DFT results

[ωB97M-V/SMD//B3LYP-D4] acid hydrolysis of the Si–Br bond in Si(SiH₃)₃–Br (a cluster model of halogen-etched silicon) by H₃O⁺ in aqueous solution, 1 M etchant, 4 more waters treated explicitly, associative channel (remark: this method missed its lab check; probably too high, as the hydronium must stay beside the bond): electronic energy of the pre-reaction complex with respect to the separated reactants = -29.6 kJ/mol, electronic energy ΔE of the addition intermediate referenced to the free reactants = -30.7 kJ/mol, ΔE(TS2, Si–Br cleavage + H transfer) vs. separated reactants = -19.4 kJ/mol, Eel(product complex) − Eel(separated reactants) = -18.7 kJ/mol
[ωB97M-V/SMD//B3LYP-D4] the aqueous cleavage of the Al-N bond of Al(OH)2(H2O)-NHAl(OH)2(H2O) (a cluster model of AlN) by oxalic acid, 3 further explicit waters, etchant at 1 mol/L, a path on which the metal first binds the new group (remark: this method missed its lab check; includes the metal's uptake of water; the metal may hold too few waters; forms with a further bridge, which can be much lower, were left out): electronic energy of the pre-reaction complex with respect to the separated reactants = -127.8 kJ/mol, electronic energy of TS1 (Al–O bond formation) relative to the isolated reactants = -109.7 kJ/mol, Eel(INT1, bond intact, new non-water group on the metal) − Eel(separated reactants) = -149.3 kJ/mol, relative electronic energy of intermediate 2 with the bond uncleaved and a new ligand other than water at the metal center (separated reactants = 0) = -193.7 kJ/mol, electronic energy ΔE of the third TS (rupture of the Al–N bond) measured from the isolated reactants = -107.4 kJ/mol, Eel(product complex) − Eel(separated reactants) = -227.7 kJ/mol
[ωB97M-V/SMD//B3LYP-D4] B-O bond-breaking reaction in wet etching of borosilicate glass (modeled as a B(OH)₂-OSi(OH)₃ cluster) by aqueous H₃PO₄, etchant 1 mol dm⁻³, 1 additional explicit solvent water, associative mechanism (remark: this method missed its lab check): electronic energy of the pre-reaction complex with respect to the separated reactants = -58.2 kJ/mol, electronic energy of TS1 (B–O bond formation) relative to the isolated reactants = -25.8 kJ/mol, electronic energy ΔE of the addition intermediate referenced to the free reactants = -29.2 kJ/mol, ΔE(TS2, B–O cleavage + H transfer) vs. separated reactants = -14.2 kJ/mol, Eel(product complex) − Eel(separated reactants) = -45.6 kJ/mol
[ωB97M-V/SMD//B3LYP-D4] H₃PO₄-induced Hf–O bond scission in Hf(OSiH₃)₂(OH)-OSiH₃ (a cluster representing hafnium silicate) in water, extra explicit waters: 3, etchant: 1 M, path: new group binds to the metal first (remark: this method missed its lab check; includes the metal's uptake of water; the metal may hold too few waters; forms with a further bridge, which can be much lower, were left out): electronic energy of the pre-reaction complex with respect to the separated reactants = -143.7 kJ/mol, electronic energy of TS1 (Hf–O bond formation) relative to the isolated reactants = -116.0 kJ/mol, Eel(INT1, bond intact, new non-water group on the metal) − Eel(separated reactants) = -175.6 kJ/mol, electronic energy of the second saddle point (2 H transferred) relative to the separated-reactant asymptote = -137.9 kJ/mol, relative electronic energy of intermediate 2 with the bond uncleaved and a new ligand other than water at the metal center (separated reactants = 0) = -150.2 kJ/mol, electronic energy ΔE of the third TS (rupture of the Hf–O bond) measured from the isolated reactants = -125.3 kJ/mol
[ωB97M-V/SMD//B3LYP-D4] wet-chemical Ge-Si bond oxidation in SiGe (GeH(OH)₂-SiH₃ cluster) by aqueous H₂O₂ containing HCl, stepwise oxidation mechanism, with 3 additional explicit waters, etchant as a preformed complex at 1 M (remark: this method missed its lab check): electronic energy of the pre-reaction complex with respect to the separated reactants = -51.6 kJ/mol, electronic energy ΔE of transition state 1 (2 hydrogen transfers and Si–O bond formation) referenced to the free reactants = -2.6 kJ/mol, electronic energy of the first intermediate relative to the separated reactants (with the bond whole) = -9.5 kJ/mol, electronic energy of the second intermediate relative to the separated reactants (with the bond broken and nothing in its place) = -30.4 kJ/mol, electronic energy change from the separate reactants to transition state 3 (3 hydrogen transfers) = -3.0 kJ/mol, electronic energy of the third intermediate relative to the separated reactants (with the bond broken and nothing in its place) = -66.7 kJ/mol
[ωB97M-V/SMD//B3LYP-D4] Si–O bond cleavage by aqueous F⁻ in the low-k organosilicate cluster model Si(CH₃)(OH)₂-OSiH₃, 1 M etchant, 4 more waters treated explicitly, associative channel (remark: this method missed its lab check): electronic energy of the pre-reaction complex with respect to the separated reactants = -56.4 kJ/mol, electronic energy of TS1 (Si–F bond formation) relative to the isolated reactants = -28.6 kJ/mol, electronic energy ΔE of the addition intermediate referenced to the free reactants = -38.0 kJ/mol, electronic energy ΔE of the second TS (rupture of the Si–O bond) measured from the separated reactants = -14.4 kJ/mol, Eel(product complex) − Eel(separated reactants) = -37.2 kJ/mol
[ωB97M-V/SMD//B3LYP-D4] Si–O bond breaking by H2O in aqueous solution for Si(CH₂NH₂)(OH)₂–OSiH₃, a cluster model of a low-k dielectric film or silane monolayer, 3 additional explicit water molecules, pure water, associative mechanism (remark: this method missed its lab check): electronic energy of the pre-reaction complex with respect to the separated reactants = -57.9 kJ/mol, electronic energy of TS1 (Si–O bond formation and H transfer) relative to the separated reactants = -10.0 kJ/mol, electronic energy ΔE of the addition intermediate referenced to the free reactants = -56.9 kJ/mol, electronic energy ΔE of the second TS (rupture of the Si–O bond) measured from the separated reactants = -27.7 kJ/mol, Eel(product complex) − Eel(separated reactants) = -55.3 kJ/mol
[ωB97M-V/SMD//B3LYP-D4] the aqueous cleavage of the Si-Si bond of Si(SiH3)3-SiH3 (a cluster model of silicon) by OH⁻, 3 further explicit waters, etchant at 1 mol/L, associative path (remark: this method missed its lab check): electronic energy of the pre-reaction complex with respect to the separated reactants = -21.0 kJ/mol, electronic energy of TS1 (Si–O bond formation) relative to the isolated reactants = -18.4 kJ/mol, electronic energy of INT1 (adduct) relative to the isolated reactants = -28.2 kJ/mol, electronic energy of the post-cleavage intermediate Int2 (new ligand on the central atom) relative to the separated-reactant asymptote = -29.2 kJ/mol, ΔE(TS3, H transfer) relative to isolated reactants = 6.3 kJ/mol, Eel(product complex) − Eel(separated reactants) = -100.5 kJ/mol
[ωB97M-V/SMD//B3LYP-D4] aqueous-phase F⁻ attack that cleaves the Si–N bond of the SiN_x model cluster SiF₃-NHSi(NH₂)₃, 1 M etchant, 3 more waters treated explicitly, associative channel (remark: this method missed its lab check): electronic energy of the pre-reaction complex with respect to the separated reactants = -46.9 kJ/mol, electronic energy of TS1 (Si–F bond formation) relative to the isolated reactants = -33.1 kJ/mol, electronic energy of INT1 (adduct) relative to the isolated reactants = -103.2 kJ/mol, electronic energy of TS2 (Si–O bond formation) relative to separated reactants = -67.8 kJ/mol, Eel(INT2, adduct) − Eel(separated reactants) = -77.2 kJ/mol, ΔE(TS3, H transfer) relative to isolated reactants = -69.5 kJ/mol
[ωB97M-V/SMD//B3LYP-D4] the aqueous cleavage of the Si-O bond of Si(OH)3-OPO(OH)2 (a cluster model of phosphosilicate glass) by HO2⁻ (keeping its O-O bond), 3 further explicit waters, etchant at 1 mol/L, associative path (remark: this method missed its lab check): electronic energy of the pre-reaction complex with respect to the separated reactants = -166.1 kJ/mol, electronic energy ΔE of transition state 1 (2 hydrogen transfers and Si–O bond formation) referenced to the free reactants = -102.1 kJ/mol, electronic energy ΔE of the addition intermediate referenced to the free reactants = -130.0 kJ/mol, electronic energy ΔE of the second TS (rupture of the Si–O bond) measured from the separated reactants = -114.5 kJ/mol, Eel(product complex) − Eel(separated reactants) = -147.0 kJ/mol
[ωB97M-V/SMD//B3LYP-D4] the aqueous cleavage of the Si-N bond of Si(OSiH3)2(NH2)-NHSiH3 (a cluster model of silicon oxynitride) by H2F3⁻, 3 further explicit waters, etchant at 1 mol/L, associative path (remark: this method missed its lab check): electronic energy of the pre-reaction complex with respect to the separated reactants = -54.5 kJ/mol, electronic energy of TS1 (Si–F bond formation) relative to the isolated reactants = -57.8 kJ/mol, electronic energy of INT1 (adduct) relative to the isolated reactants = -119.5 kJ/mol, electronic energy ΔE of the second TS (transfer of H) measured from the separated reactants = -93.9 kJ/mol, Eel(INT2, adduct) − Eel(separated reactants) = -99.8 kJ/mol, electronic energy of transition state 3, where the silicon–fluorine bond forms, relative to infinitely separated reactants = -80.7 kJ/mol
[ωB97M-V/SMD//B3LYP-D4] reaction of Si(OH)₃-PH₂ (a cluster model of phosphorus-doped silicon) with water in aqueous solution that cleaves the Si-P bond, 3 additional explicit water molecules, pure water, associative mechanism (remark: this method missed its lab check): electronic energy of the pre-reaction complex with respect to the separated reactants = -41.4 kJ/mol, electronic energy of TS1 (Si–O bond formation) relative to the isolated reactants = -0.8 kJ/mol, electronic energy of INT1 (adduct) relative to the isolated reactants = 0.1 kJ/mol, ΔE(TS2, Si–P cleavage + H transfer) vs. separated reactants = 27.5 kJ/mol, electronic energy of the post-cleavage intermediate Int2 (new ligand on the central atom) relative to the separated-reactant asymptote = 16.3 kJ/mol, ΔE(TS3, H transfer) relative to isolated reactants = 21.3 kJ/mol
[ωB97M-V/SMD//B3LYP-D4] the aqueous cleavage of the Al-N bond of AlF2(H2O)-NHAl(OH)2(H2O) (a cluster model of AlN) by F⁻, 3 further explicit waters, etchant at 1 mol/L, a path on which the metal first binds the new group (remark: this method missed its lab check; includes the metal's uptake of water; the metal may hold too few waters; forms with a further bridge, which can be much lower, were left out): electronic energy of the pre-reaction complex with respect to the separated reactants = -110.1 kJ/mol, electronic energy ΔE of transition state 1 (2 hydrogen transfers and Al–F bond formation) referenced to the free reactants = -67.1 kJ/mol, electronic energy, with respect to the isolated reactants, of the intermediate with the bond unbroken and a new group other than H2O bound to the metal centre = -131.9 kJ/mol, electronic energy ΔE of the second TS (rupture of the Al–N bond) measured from the separated reactants = -71.1 kJ/mol, Eel(product complex) − Eel(separated reactants) = -152.7 kJ/mol
[ωB97M-V/SMD//B3LYP-D4] the aqueous cleavage of the Si-Cl bond of Si(SiH3)3-Cl (a cluster model of silicon after a halogen's etch) by OH⁻, 6 further explicit waters, etchant at 1 mol/L, direct path with no adduct (remark: this method missed its lab check): electronic energy of the pre-reaction complex with respect to the separated reactants = -34.4 kJ/mol, Eel(product complex) − Eel(separated reactants) = -144.4 kJ/mol
[ωB97M-V/SMD//B3LYP-D4] aqueous-phase F⁻ attack that cleaves the Si–N bond of the SiN_x model cluster SiF₃-N(SiH₃)₂, 1 M etchant, 4 more waters treated explicitly, associative channel (remark: this method missed its lab check): electronic energy of the pre-reaction complex with respect to the separated reactants = -32.7 kJ/mol, electronic energy of INT1 (adduct) relative to the isolated reactants = -107.1 kJ/mol, electronic energy of TS2 (Si–O bond formation) relative to separated reactants = -84.1 kJ/mol, Eel(INT2, adduct) − Eel(separated reactants) = -102.2 kJ/mol, electronic energy change from the separate reactants to transition state 3 (3 hydrogen transfers) = -54.6 kJ/mol, third-intermediate (adduct) electronic energy relative to the reactants at infinite separation = -120.3 kJ/mol
[ωB97M-V/SMD//B3LYP-D4] hydrolytic cleavage of the Si-O bond in aqueous Si(CH₃)₃-OH (a cluster representing a low-k OSG dielectric), +3 explicit H2O, pure H2O, direct, no adduct (remark: this method missed its lab check): electronic energy of the pre-reaction complex with respect to the separated reactants = -27.4 kJ/mol, electronic energy of the transition state relative to the separated reactants (Si-O forms, Si-O breaks and 4 H transfers) = 107.2 kJ/mol, Eel(product complex) − Eel(separated reactants) = -27.2 kJ/mol
[ωB97M-V/SMD//B3LYP-D4] Ge-Si bond breaking by H2O, with assistance from H₃PO₄, in the water-solvated Ge(SiH₃)₂(OH)-SiH₃ cluster model of SiGe, 3 additional explicit water molecules, 1 M etchant, direct pathway without adduct formation (remark: this method missed its lab check): electronic energy of the pre-reaction complex with respect to the separated reactants = -39.5 kJ/mol, ΔE(TS) from separated reactants, Ge–O formation, Ge–Si cleavage, 2 H transfers = 133.2 kJ/mol, Eel(product complex) − Eel(separated reactants) = -52.3 kJ/mol
[ωB97M-V/SMD//B3LYP-D4] Si-C bond rupture in the SiF₃-CF₃ model cluster by HF(aq), representing a pristine or plasma-processed low-k film, 1 M etchant, 3 more waters treated explicitly, associative channel (remark: this method missed its lab check): electronic energy of the pre-reaction complex with respect to the separated reactants = -14.4 kJ/mol, electronic energy ΔE of the addition intermediate referenced to the free reactants = -109.5 kJ/mol, electronic energy of the second transition state relative to the separated reactants (Si-O forms, Si-C breaks and H transfer) = 15.6 kJ/mol, Eel(product complex) − Eel(separated reactants) = -210.8 kJ/mol
[ωB97M-V/SMD//B3LYP-D4] aqueous Si(SiH₃)₃-H + H2O reaction (Si-H cleavage, Si cluster model), +2 explicit H2O, pure H2O, direct, no adduct (remark: this method missed its lab check): electronic energy of the pre-reaction complex with respect to the separated reactants = -20.2 kJ/mol, E_rel(TS) vs. separated reactants, Si-O forming, Si-H breaking, 3 H transferred = 113.8 kJ/mol, Eel(product complex) − Eel(separated reactants) = -42.1 kJ/mol
[ωB97M-V/SMD//B3LYP-D4] Zr-O bond breaking by aqueous H₂O₂ in the Zr(OH)₃-OSi(OH)₃ cluster model of Zr silicate without splitting the etchant's O-O bond, extra explicit waters: 3, etchant: 1 M, path: new group binds to the metal first (remark: this method missed its lab check; includes the metal's uptake of water; the metal may hold too few waters; forms with a further bridge, which can be much lower, were left out): electronic energy of the pre-reaction complex with respect to the separated reactants = -118.8 kJ/mol, electronic energy change from the separate reactants to transition state 3 (2 hydrogen transfers) = -95.9 kJ/mol
[ωB97M-V/SMD//B3LYP-D4] aqueous W-O scission with HF as the etching species (WO₂(OH)-OWO₂OH cluster for WO₃), extra explicit waters: 6, etchant: 1 M, path: new group binds to the metal first (remark: this method missed its lab check; includes the metal's uptake of water; the metal may hold too few waters; forms with a further bridge, which can be much lower, were left out): electronic energy of the pre-reaction complex with respect to the separated reactants = -140.0 kJ/mol, electronic energy of TS1 (W–F bond formation and H transfer) relative to the separated reactants = -123.8 kJ/mol, Eel(INT1, bond intact, new non-water group on the metal) − Eel(separated reactants) = -185.4 kJ/mol, electronic energy ΔE of the second TS (transfer of H) measured from the separated reactants = -133.3 kJ/mol, relative electronic energy of intermediate 2 with the bond uncleaved and a new ligand other than water at the metal center (separated reactants = 0) = -157.8 kJ/mol, electronic energy ΔE of the third TS (rupture of the W–O bond) measured from the isolated reactants = -120.7 kJ/mol
[ωB97M-V/SMD//B3LYP-D4] low-k OSG hydrolysis in water with H₃PO₄ assisting (cluster Si(CH₃)(OH)₂-OH, Si-O bond broken), 1 M etchant, 3 more waters treated explicitly, associative channel (remark: this method missed its lab check): electronic energy of the pre-reaction complex with respect to the separated reactants = -50.1 kJ/mol, electronic energy ΔE of transition state 1 (2 hydrogen transfers and Si–O bond formation) referenced to the free reactants = 14.5 kJ/mol, electronic energy ΔE of the addition intermediate referenced to the free reactants = 4.8 kJ/mol, relative electronic energy of TS2 (Si–O scission with 2 H transfers, separated reactants = 0) = 17.5 kJ/mol, Eel(product complex) − Eel(separated reactants) = -43.8 kJ/mol
[ωB97M-V/SMD//B3LYP-D4] Si–O bond cleavage in water of the SiON model cluster Si(NH₂)(OH)₂–OSiH₃ by OH⁻ accompanied by N(CH₃)₄⁺, with 3 extra water molecules treated explicitly, 1 mol L⁻¹ preassembled etchant, via an associative pathway (remark: this method missed its lab check): electronic energy of the pre-reaction complex with respect to the separated reactants = -88.7 kJ/mol, electronic energy of TS1 (Si–O bond formation) relative to the isolated reactants = -33.9 kJ/mol, electronic energy of INT1 (adduct) relative to the isolated reactants = -84.4 kJ/mol, electronic energy ΔE of the second TS (transfer of H) measured from the separated reactants = -64.7 kJ/mol, Eel(INT2, adduct) − Eel(separated reactants) = -91.7 kJ/mol, ΔE(TS3, H transfer) relative to isolated reactants = -85.7 kJ/mol
[ωB97M-V/SMD//B3LYP-D4] OH⁻ attack on the Ge-O bond of Ge(OH)₃-OH in water, 1 M etchant, 3 more waters treated explicitly, associative channel (remark: this method missed its lab check): electronic energy of the pre-reaction complex with respect to the separated reactants = -84.4 kJ/mol, electronic energy of TS1 (Ge–O bond formation and H transfer) relative to the separated reactants = -51.2 kJ/mol, electronic energy ΔE of the addition intermediate referenced to the free reactants = -98.7 kJ/mol, relative electronic energy of TS2 (Ge–O scission with 2 H transfers, separated reactants = 0) = -45.9 kJ/mol, Eel(product complex) − Eel(separated reactants) = -84.0 kJ/mol
[ωB97M-V/SMD//B3LYP-D4] reaction of aqueous HF plus H₃O⁺ that breaks the Ti–N bond in a TiF₃-NHTi(OH)₃ cluster representing the oxidized surface of titanium nitride, with 3 extra waters treated explicitly, 1 mol L⁻¹ preassembled etchant, metal first coordinates the incoming group (remark: this method missed its lab check; includes the metal's uptake of water; the metal may hold too few waters; forms with a further bridge, which can be much lower, were left out): electronic energy of the pre-reaction complex with respect to the separated reactants = -187.5 kJ/mol, electronic energy of TS1 (Ti–F bond formation) relative to the isolated reactants = -163.2 kJ/mol, Eel(INT1, bond intact, new non-water group on the metal) − Eel(separated reactants) = -173.2 kJ/mol, electronic energy ΔE of the second TS (transfer of H) measured from the separated reactants = -176.1 kJ/mol, relative electronic energy of intermediate 2 with the bond uncleaved and a new ligand other than water at the metal center (separated reactants = 0) = -235.4 kJ/mol, relative electronic energy of TS3 (Ti–N scission with H transfer, separated reactants = 0) = -181.4 kJ/mol
[ωB97M-V/SMD//B3LYP-D4] the aqueous cleavage of the Si-N bond of Si(NH2)F2-N(SiH3)2 (a cluster model of silicon nitride) by water (helped by NH3), 3 further explicit waters, etchant at 1 mol/L, associative path (remark: this method missed its lab check): electronic energy of the pre-reaction complex with respect to the separated reactants = -25.4 kJ/mol, electronic energy of TS1 (Si–O bond formation) relative to the isolated reactants = -23.9 kJ/mol, electronic energy of INT1 (adduct) relative to the isolated reactants = -43.0 kJ/mol, electronic energy of the second saddle point (2 H transferred) relative to the separated-reactant asymptote = -37.2 kJ/mol, Eel(INT2, adduct) − Eel(separated reactants) = -99.1 kJ/mol, ΔE(TS3, H transfer) relative to isolated reactants = -68.6 kJ/mol
[ωB97M-V/SMD//B3LYP-D4] splitting of Si(OSiH₃)(SiH₃)₂-SiH₃ (a cluster standing in for silicon buried under its native oxide film) at its Si-Si bond by HF₂⁻ dissolved in water, 1 M etchant, 3 more waters treated explicitly, associative channel (remark: this method missed its lab check): electronic energy of the pre-reaction complex with respect to the separated reactants = -26.9 kJ/mol, electronic energy ΔE of transition state 1 (2 hydrogen transfers and Si–F bond formation) referenced to the free reactants = -8.9 kJ/mol, electronic energy of INT1 (adduct) relative to the isolated reactants = -28.8 kJ/mol, electronic energy of TS2 (Si–Si bond cleavage) relative to separated reactants = 10.1 kJ/mol, electronic energy of the post-cleavage intermediate Int2 (new ligand on the central atom) relative to the separated-reactant asymptote = 14.4 kJ/mol, electronic energy change from the separate reactants to transition state 3 (2 hydrogen transfers) = 26.8 kJ/mol
[ωB97M-V/SMD//B3LYP-D4] reaction of HfF₃-NHHf(OH)₃ (a model cluster for the oxidized hafnium nitride surface) with H₂O₂ in water that breaks the Hf–N bond without O–O cleavage, extra explicit waters: 3, etchant: 1 M, path: new group binds to the metal first (remark: this method missed its lab check; includes the metal's uptake of water; the metal may hold too few waters; forms with a further bridge, which can be much lower, were left out): electronic energy of the pre-reaction complex with respect to the separated reactants = -267.7 kJ/mol, electronic energy of TS1 (Hf–O bond formation) relative to the isolated reactants = -243.2 kJ/mol, Eel(INT1, bond intact, new non-water group on the metal) − Eel(separated reactants) = -269.4 kJ/mol, electronic energy ΔE of the second TS (transfer of H) measured from the separated reactants = -264.8 kJ/mol, relative electronic energy of intermediate 2 with the bond uncleaved and a new ligand other than water at the metal center (separated reactants = 0) = -291.1 kJ/mol, electronic energy ΔE of the third TS (rupture of the Hf–N bond) measured from the isolated reactants = -212.5 kJ/mol
[ωB97M-V/SMD//B3LYP-D4] aqueous cleavage of the Si-Si bond of SiH-Si at a corner of a ten-atom cage cut from silicon and capped with H, as on a (111) face (a cluster model of silicon) by water (helped by NH3), 3 additional explicit water molecules, 1 M etchant, direct pathway without adduct formation (remark: this method missed its lab check): electronic energy of the pre-reaction complex with respect to the separated reactants = -27.4 kJ/mol, electronic energy of the first transition state relative to the separated reactants (Si-O forms, Si-Si breaks and H transfer) = 25.0 kJ/mol, electronic energy ΔE of the intermediate (scissile bond broken, incoming group attached to the center) with respect to the free reactants = 1.1 kJ/mol, electronic energy ΔE of the second TS (transfer of H) measured from the separated reactants = 41.0 kJ/mol, Eel(product complex) − Eel(separated reactants) = -66.6 kJ/mol
[ωB97M-V/SMD//B3LYP-D4] Si-N bond scission by aqueous H₃PO₄ in Si(NH₂)₂(OH)-NHSiH₃ (a model cluster for Si3N4), etchant 1 mol dm⁻³, 1 additional explicit solvent water, associative mechanism (remark: this method missed its lab check): electronic energy of the pre-reaction complex with respect to the separated reactants = -86.2 kJ/mol, electronic energy of INT1 (adduct) relative to the isolated reactants = -151.7 kJ/mol, electronic energy of the second saddle point (2 H transferred) relative to the separated-reactant asymptote = -102.4 kJ/mol, Eel(INT2, adduct) − Eel(separated reactants) = -125.5 kJ/mol, ΔE(TS3, H transfer) relative to isolated reactants = -100.3 kJ/mol, third-intermediate (adduct) electronic energy relative to the reactants at infinite separation = -132.7 kJ/mol
[ωB97M-V/SMD//B3LYP-D4] the aqueous cleavage of the Si-O bond of Si(CH3)2(OH)-OSiH3 (a cluster model of a low-k organosilicate) by H2PO4⁻, 3 further explicit waters, etchant at 1 mol/L, associative path (remark: this method missed its lab check): electronic energy of the pre-reaction complex with respect to the separated reactants = -45.4 kJ/mol, electronic energy of TS1 (Si–O bond formation and H transfer) relative to the separated reactants = 29.1 kJ/mol, electronic energy of INT1 (adduct) relative to the isolated reactants = 26.5 kJ/mol, electronic energy ΔE of the second TS (transfer of H) measured from the separated reactants = 38.8 kJ/mol, Eel(INT2, adduct) − Eel(separated reactants) = 7.4 kJ/mol, electronic energy ΔE of the third TS (rupture of the Si–O bond) measured from the isolated reactants = 38.0 kJ/mol
[ωB97M-V/SMD//B3LYP-D4] water-only wet step that hydrolyses the Si-O bond of Si(CH₂CH₂CF₃)(CH₃)₂-OSiH₃ (silylated oxide or low-k film cluster model), 3 additional explicit water molecules, pure water, associative mechanism (remark: this method missed its lab check): electronic energy of the pre-reaction complex with respect to the separated reactants = -29.2 kJ/mol, electronic energy of TS1 (Si–O bond formation) relative to the isolated reactants = 86.1 kJ/mol, electronic energy ΔE of the addition intermediate referenced to the free reactants = 77.3 kJ/mol, ΔE(TS2, Si–O cleavage + H transfer) vs. separated reactants = 91.2 kJ/mol, Eel(product complex) − Eel(separated reactants) = -19.9 kJ/mol